Relaxed structures from a DFT study of SiF4 adsorbed on Ru/Si-terminated CsCl-type RuSi(110) precovered with 14.4 Si per nm²

They can include metastable forms and reference structures, such as a clean host or a free molecule. Learned potentials proposed many of the starting structures, and made any amorphous part.

A slab (F4Ru32Si47), relaxed in rev-vdW-DF2 with the first 32 atoms held:
83
Lattice="10.1525 0 0 -3.3842 9.5719 0 0 0 27.5" pbc="T T F"
Ru 0.846 1.196 6
Si 3.384 1.196 6
Ru 5.922 1.196 6
Si 8.46 1.196 6
Si 0 3.59 6
Ru 2.538 3.59 6
Si 5.076 3.59 6
Ru 7.614 3.59 6
Ru -0.846 5.982 6
Si 1.692 5.982 6
Ru 4.23 5.982 6
Si 6.768 5.982 6
Si -1.692 8.375 6
Ru 0.846 8.375 6
Si 3.384 8.375 6
Ru 5.922 8.375 6
Si 0 0 8.072
Ru 2.538 0 8.072
Si 5.076 0 8.072
Ru 7.614 0 8.072
Ru -0.846 2.393 8.072
Si 1.692 2.393 8.072
Ru 4.23 2.393 8.072
Si 6.768 2.393 8.072
Si -1.692 4.786 8.072
Ru 0.846 4.786 8.072
Si 3.384 4.786 8.072
Ru 5.922 4.786 8.072
Ru -2.538 7.179 8.072
Si 0 7.179 8.072
Ru 2.538 7.179 8.072
Si 5.076 7.179 8.072
Si 3.411 1.228 10.131
Ru 2.535 3.592 10.141
Si 5.085 3.613 10.132
Ru 7.606 3.585 10.124
Si 6.795 6.013 10.134
Si -1.684 8.398 10.132
Ru 0.838 8.37 10.124
Ru 5.92 8.377 10.144
Ru 0.845 1.192 10.151
Ru 5.914 1.188 10.153
Si 8.438 1.151 10.169
Si -0.023 3.545 10.165
Si 1.67 5.937 10.169
Ru -0.856 5.974 10.153
Ru 4.231 5.978 10.153
Si 3.362 8.332 10.167
Si 6.729 2.432 12.127
Si -0.036 7.214 12.125
Si 0.032 0.017 12.236
Ru 2.614 0.116 12.203
Ru 9.145 2.26 12.215
Si 1.713 2.365 12.167
Ru 4.294 2.515 12.227
Ru 0.758 4.611 12.23
Si -1.672 4.742 12.174
Si 3.414 4.802 12.235
Ru 5.999 4.899 12.208
Ru 2.377 7.045 12.217
Si 5.1 7.151 12.168
Ru -2.471 7.303 12.233
Ru 4.143 9.398 12.234
Si 1.713 9.529 12.172
Si 3.971 0.898 14.281
Si 7.362 5.683 14.292
Si 7.688 1.958 14.378
Si 1.093 3.141 14.432
Si 6 3.706 14.402
Si 0.926 6.757 14.381
Si 4.475 7.928 14.432
Si -0.777 8.486 14.384
Si 6.281 0.086 14.467
Si -0.223 1.182 14.463
Si 3.614 3.345 14.523
Si -0.476 4.88 14.463
Si 3.164 5.968 14.466
Si 6.994 8.125 14.531
F 2.306 2.079 17.699
F -0.028 9.3 17.841
F -2.588 9.571 17.799
Si 2.15 0.631 18.297
F 2.134 0.719 19.868

A slab (F4Ru32Si47), relaxed in rev-vdW-DF2 with the first 32 atoms held:
83
Lattice="10.1525 0 0 -3.3842 9.5719 0 0 0 27.5" pbc="T T F"
Ru 0.846 1.196 6
Si 3.384 1.196 6
Ru 5.922 1.196 6
Si 8.46 1.196 6
Si 0 3.59 6
Ru 2.538 3.59 6
Si 5.076 3.59 6
Ru 7.614 3.59 6
Ru -0.846 5.982 6
Si 1.692 5.982 6
Ru 4.23 5.982 6
Si 6.768 5.982 6
Si -1.692 8.375 6
Ru 0.846 8.375 6
Si 3.384 8.375 6
Ru 5.922 8.375 6
Si 0 0 8.072
Ru 2.538 0 8.072
Si 5.076 0 8.072
Ru 7.614 0 8.072
Ru -0.846 2.393 8.072
Si 1.692 2.393 8.072
Ru 4.23 2.393 8.072
Si 6.768 2.393 8.072
Si -1.692 4.786 8.072
Ru 0.846 4.786 8.072
Si 3.384 4.786 8.072
Ru 5.922 4.786 8.072
Ru -2.538 7.179 8.072
Si 0 7.179 8.072
Ru 2.538 7.179 8.072
Si 5.076 7.179 8.072
Si 3.411 1.229 10.13
Ru 2.535 3.592 10.139
Si 5.086 3.614 10.132
Ru 7.605 3.585 10.124
Si 6.796 6.013 10.137
Si -1.683 8.398 10.133
Ru 0.838 8.37 10.124
Ru 5.922 8.376 10.143
Si 8.437 1.15 10.169
Ru 0.845 1.192 10.15
Ru 5.914 1.188 10.153
Si -0.024 3.544 10.165
Si 1.669 5.936 10.168
Ru -0.857 5.975 10.154
Ru 4.232 5.978 10.152
Si 3.362 8.331 10.166
Si 6.726 2.435 12.132
Si -0.036 7.213 12.127
Si 0.031 0.019 12.238
Ru 2.615 0.12 12.202
Ru 9.143 2.258 12.214
Si 1.708 2.365 12.169
Ru 4.291 2.518 12.224
Ru 0.758 4.608 12.229
Si -1.671 4.741 12.175
Si 3.412 4.803 12.23
Ru 6 4.899 12.209
Ru 2.377 7.042 12.216
Si 5.1 7.149 12.168
Ru -2.469 7.309 12.238
Ru 4.145 9.394 12.232
Si 1.716 9.527 12.171
Si 3.98 0.915 14.266
Si 7.375 5.697 14.296
Si 7.689 1.97 14.383
Si 1.1 3.152 14.442
Si 6.017 3.73 14.421
Si 0.932 6.777 14.387
Si 4.484 7.939 14.433
Si -0.771 8.505 14.388
Si 6.286 0.094 14.463
Si -0.22 1.197 14.465
Si 3.627 3.375 14.515
Si -0.465 4.895 14.461
Si 3.168 5.982 14.463
Si 7 8.142 14.535
F 2.142 1.227 17.549
F 0.513 8.913 17.706
F 4.648 1.806 17.774
Si 3.516 0.792 18.185
F 3.374 0.792 19.753

A slab (F4Ru32Si47), relaxed in rev-vdW-DF2 with the first 32 atoms held:
83
Lattice="10.1525 0 0 -3.3842 9.5719 0 0 0 27.5" pbc="T T F"
Ru 0.846 1.196 6
Si 3.384 1.196 6
Ru 5.922 1.196 6
Si 8.46 1.196 6
Si 0 3.59 6
Ru 2.538 3.59 6
Si 5.076 3.59 6
Ru 7.614 3.59 6
Ru -0.846 5.982 6
Si 1.692 5.982 6
Ru 4.23 5.982 6
Si 6.768 5.982 6
Si -1.692 8.375 6
Ru 0.846 8.375 6
Si 3.384 8.375 6
Ru 5.922 8.375 6
Si 0 0 8.072
Ru 2.538 0 8.072
Si 5.076 0 8.072
Ru 7.614 0 8.072
Ru -0.846 2.393 8.072
Si 1.692 2.393 8.072
Ru 4.23 2.393 8.072
Si 6.768 2.393 8.072
Si -1.692 4.786 8.072
Ru 0.846 4.786 8.072
Si 3.384 4.786 8.072
Ru 5.922 4.786 8.072
Ru -2.538 7.179 8.072
Si 0 7.179 8.072
Ru 2.538 7.179 8.072
Si 5.076 7.179 8.072
Si 3.411 1.228 10.132
Ru 2.535 3.591 10.14
Si 5.086 3.614 10.132
Ru 7.605 3.585 10.124
Si 6.796 6.013 10.136
Si -1.683 8.398 10.133
Ru 0.838 8.37 10.124
Ru 5.921 8.376 10.143
Ru 0.845 1.192 10.151
Ru 5.914 1.188 10.153
Si 8.437 1.15 10.169
Si -0.024 3.545 10.165
Si 1.669 5.936 10.169
Ru -0.856 5.974 10.154
Ru 4.231 5.978 10.152
Si 3.362 8.331 10.166
Si 6.727 2.435 12.131
Si -0.038 7.216 12.129
Si 0.03 0.017 12.235
Ru 2.615 0.117 12.204
Ru 9.143 2.258 12.214
Si 1.71 2.364 12.168
Ru 4.292 2.516 12.224
Ru 0.759 4.608 12.23
Si -1.671 4.741 12.175
Si 3.413 4.803 12.23
Ru 5.999 4.899 12.208
Ru 2.376 7.043 12.217
Si 5.099 7.149 12.169
Ru -2.472 7.306 12.233
Ru 4.144 9.394 12.232
Si 1.715 9.528 12.171
Si 3.984 0.914 14.275
Si 7.375 5.699 14.292
Si 7.692 1.973 14.382
Si 1.102 3.152 14.439
Si 6.015 3.73 14.417
Si 0.932 6.772 14.386
Si 4.485 7.939 14.435
Si -0.766 8.508 14.397
Si 6.29 0.097 14.464
Si -0.219 1.196 14.462
Si 3.626 3.371 14.514
Si -0.467 4.892 14.461
Si 3.169 5.981 14.463
Si 7.004 8.146 14.531
F 1.798 0.659 17.519
F 4.33 0.258 17.815
F 3.386 2.657 17.874
Si 3.107 1.151 18.244
F 2.906 1.034 19.8

A slab (F4Ru32Si47), relaxed in rev-vdW-DF2 with the first 32 atoms held:
83
Lattice="10.1525 0 0 -3.3842 9.5719 0 0 0 27.5" pbc="T T F"
Ru 0.846 1.196 6
Si 3.384 1.196 6
Ru 5.922 1.196 6
Si 8.46 1.196 6
Si 0 3.59 6
Ru 2.538 3.59 6
Si 5.076 3.59 6
Ru 7.614 3.59 6
Ru -0.846 5.982 6
Si 1.692 5.982 6
Ru 4.23 5.982 6
Si 6.768 5.982 6
Si -1.692 8.375 6
Ru 0.846 8.375 6
Si 3.384 8.375 6
Ru 5.922 8.375 6
Si 0 0 8.072
Ru 2.538 0 8.072
Si 5.076 0 8.072
Ru 7.614 0 8.072
Ru -0.846 2.393 8.072
Si 1.692 2.393 8.072
Ru 4.23 2.393 8.072
Si 6.768 2.393 8.072
Si -1.692 4.786 8.072
Ru 0.846 4.786 8.072
Si 3.384 4.786 8.072
Ru 5.922 4.786 8.072
Ru -2.538 7.179 8.072
Si 0 7.179 8.072
Ru 2.538 7.179 8.072
Si 5.076 7.179 8.072
Si 3.412 1.227 10.137
Ru 2.538 3.59 10.143
Si 5.085 3.612 10.133
Ru 7.606 3.584 10.124
Si 6.795 6.015 10.13
Si -1.682 8.4 10.132
Ru 0.837 8.371 10.124
Ru 5.919 8.378 10.14
Ru 0.848 1.192 10.152
Ru 5.912 1.189 10.154
Si 8.438 1.15 10.168
Si -0.022 3.545 10.166
Si 1.669 5.936 10.169
Ru -0.855 5.974 10.153
Ru 4.229 5.978 10.15
Si 3.361 8.33 10.165
Si 6.732 2.427 12.127
Si -0.042 7.221 12.132
Si 0.028 0.017 12.23
Ru 2.616 0.113 12.209
Ru 9.145 2.256 12.216
Si 1.716 2.363 12.168
Ru 4.299 2.522 12.237
Ru 0.761 4.608 12.232
Si -1.668 4.741 12.171
Si 3.415 4.805 12.238
Ru 5.999 4.905 12.202
Ru 2.375 7.044 12.215
Si 5.093 7.151 12.169
Ru -2.478 7.304 12.224
Ru 4.142 9.395 12.229
Si 1.713 9.527 12.175
Si 3.991 0.911 14.296
Si 7.363 5.7 14.266
Si 7.701 1.99 14.387
Si 1.099 3.152 14.433
Si 5.997 3.718 14.387
Si 0.921 6.755 14.383
Si 4.484 7.938 14.441
Si -0.752 8.515 14.42
Si 6.303 0.109 14.461
Si -0.216 1.196 14.463
Si 3.616 3.355 14.535
Si -0.483 4.88 14.463
Si 3.164 5.982 14.465
Si 7.01 8.16 14.515
F 5.551 5.985 17.553
F 7.314 4.106 17.699
F -2.096 6.573 17.767
Si 6.929 5.555 18.182
F 6.795 5.552 19.75

A slab (F4Ru32Si47), relaxed in rev-vdW-DF2 with the first 32 atoms held:
83
Lattice="10.1525 0 0 -3.3842 9.5719 0 0 0 27.5" pbc="T T F"
Ru 0.846 1.196 6
Si 3.384 1.196 6
Ru 5.922 1.196 6
Si 8.46 1.196 6
Si 0 3.59 6
Ru 2.538 3.59 6
Si 5.076 3.59 6
Ru 7.614 3.59 6
Ru -0.846 5.982 6
Si 1.692 5.982 6
Ru 4.23 5.982 6
Si 6.768 5.982 6
Si -1.692 8.375 6
Ru 0.846 8.375 6
Si 3.384 8.375 6
Ru 5.922 8.375 6
Si 0 0 8.072
Ru 2.538 0 8.072
Si 5.076 0 8.072
Ru 7.614 0 8.072
Ru -0.846 2.393 8.072
Si 1.692 2.393 8.072
Ru 4.23 2.393 8.072
Si 6.768 2.393 8.072
Si -1.692 4.786 8.072
Ru 0.846 4.786 8.072
Si 3.384 4.786 8.072
Ru 5.922 4.786 8.072
Ru -2.538 7.179 8.072
Si 0 7.179 8.072
Ru 2.538 7.179 8.072
Si 5.076 7.179 8.072
Si 3.411 1.229 10.13
Ru 2.535 3.592 10.139
Si 5.087 3.614 10.131
Ru 7.606 3.585 10.124
Si 6.796 6.013 10.137
Si -1.683 8.399 10.133
Ru 0.838 8.37 10.124
Ru 5.922 8.376 10.143
Ru 0.845 1.192 10.15
Ru 5.914 1.188 10.153
Si 8.437 1.15 10.17
Si -0.024 3.544 10.165
Si 1.669 5.936 10.168
Ru -0.856 5.975 10.154
Ru 4.232 5.978 10.152
Si 3.362 8.331 10.166
Si 6.726 2.436 12.132
Si -0.036 7.213 12.127
Si 0.031 0.019 12.238
Ru 2.615 0.12 12.202
Ru 9.143 2.259 12.215
Si 1.708 2.365 12.169
Ru 4.291 2.519 12.224
Ru 0.758 4.609 12.228
Si -1.671 4.741 12.175
Si 3.413 4.803 12.229
Ru 6.001 4.899 12.209
Ru 2.377 7.042 12.216
Si 5.1 7.149 12.168
Ru -2.469 7.309 12.238
Ru 4.145 9.394 12.232
Si 1.716 9.527 12.171
Si 3.981 0.916 14.266
Si 7.376 5.698 14.296
Si 7.69 1.97 14.383
Si 1.101 3.153 14.442
Si 6.017 3.731 14.421
Si 0.933 6.779 14.387
Si 4.485 7.94 14.433
Si -0.77 8.507 14.389
Si 6.287 0.095 14.463
Si -0.22 1.198 14.465
Si 3.627 3.377 14.514
Si -0.464 4.897 14.46
Si 3.168 5.984 14.462
Si 7.001 8.142 14.535
F 2.187 1.24 17.557
F 0.599 8.963 17.699
F 4.682 1.871 17.769
Si 3.574 0.833 18.184
F 3.441 0.825 19.752
